| formula | case | method | remark | result |
|---|---|---|---|---|
| the reaction CCO* → CO* + C* on Ir(111) precovered with 3.9 CO per nm² | 1.03 nm² cell | RPBE//rev-vdW-DF2 | not checked against measurements | reaction energy relative to isolated adsorbed species, without coadsorbate interactions -0.43 eV |
| In2O3 (Ia-3) with H on 2.08% of the O sites (9.5×10²⁰ cm⁻³) | periodic array of neutral dopants, at the undoped r2SCAN lattice, no spin-orbit coupling | LAK on r2SCAN geometries | not checked against measurements | dopant-induced VB edge shift (host-core reference) -0.025 eV; spectral weight retained by the valence band edge 96 %; percentage contribution of hydrogen to the valence band maximum (VBM) 0.0 %; CBM shift upon doping, with host-core alignment 0.198 eV; Bloch character retained by the conduction band edge 93 %; CBM weight on H 2.4 % |
| perovskite-phase CaTiO3 with 2 interstitial hydrogen and 1 calcium vacancy for every 8 formula units | most favorable arrangement found, cell and ions relaxed, space group P1, pseudo-cubic axes with a ≤ b ≤ c, monodomain fixed-strain response at 0 K | r2SCAN+rVV10 with PBEsol's Born charges and ε∞ | this method missed its lab check; seems to include a switch that may be irreversible; the cell is polar, so this may be a frozen ferroelectric's response; r2SCAN+rVV10 overestimates undoped CaTiO3's permittivity | a-axis relative permittivity between −1 and +1 MV/cm 152; electric-field-induced polarisation at 1 MV/cm along the stiffer of the ±a directions 9.76 μC/cm2; energy-storage density W at E = 1 MV/cm (E ∥ a, stiffer sense) 4.33 J/cm³; induced dipole moment per unit volume along a at 1 MV/cm (softer bias polarity) 16.93 μC/cm2; energy stored per unit volume at 1 MV/cm along a, in the more easily polarised sense 7.79 J/cm³ |
| gaseous C3H13O4Si4 (SMILES C[SiH]1O[SiH]O[SiH](C)O[SiH](C)O1) | - | ωB97M-V//ωB97X-D3(BJ) | not checked against measurements | EA_ad 1.71 eV |
| an isolated pair of neutral Li and Fe atoms | lowest electronic state found, positive if the Fe end is positive | scalar-relativistic r2SCAN | - | dipole moment at R = 0.7 Å 2.45 D; dipole moment at R = 0.8 Å 2.17 D; dipole moment at R = 0.9 Å 1.81 D; dipole moment at R = 1 Å 1.39 D; dipole moment at R = 1.1 Å -1.72 D; dipole moment at R = 1.2 Å -1.68 D |
| an extra Ru atom in hydrogenated amorphous silicon carbonitride (SiCN:H) with 39% H | charge +2, mean over cells' lowest sites | r2SCAN | this method missed its lab check; the glass is a bond-switching model | NN distance around Ru 1.63 Å |
| clean (110) surface of molybdenum | dicarbonyl(methylcyclopentadienyl)(nitrosyl)molybdenum adsorbed on a full inhibitor layer of butanethiol (bound by BuSH → C4H9S* + ½ H2; 5.9 per nm²), less one molecule per cell,, 1.54 nm² supercell | optB88-vdW//r2SCAN+rVV10 | not checked against measurements; it binds more strongly between the inhibitors | adsorption energy of the intact molecule, negative when bound -0.58 eV |
| a-Si3N4 with 4.3 NH2/nm² and 4.3 NH/nm² | reaction [C5H7O2]* + Ru(C6H6)(chd) → [C5H7O2]Ru(C6H6)* + chd (Ru(C6H6)(chd) = (benzene)(1,3-cyclohexadiene)ruthenium) at a full inhibitor layer of acetylacetone (enol) (bound by Hacac + NH2* → C5H7O2* + NH3; 3.4 per nm²), cell footprint 1.16 nm², gas pressure set to 10 Pa | transition-state theory on optB88-vdW//r2SCAN+rVV10 | not checked against measurements; from a constrained structure, not a true saddle; its edge-sharing tetrahedra may be unusually reactive; one patch of a glass that a learned potential made; the products lie above the transition state; the slab has a lower form; with estimated vibrations | log10 of the site-normalized net reaction rate in s⁻¹ at 150 °C, with competing channels neglected -27.9; log10 of the site-normalized net reaction rate in s⁻¹ at 250 °C, with competing channels neglected -22.2; log10 of the site-normalized net reaction rate in s⁻¹ at 350 °C, with competing channels neglected -18.4 |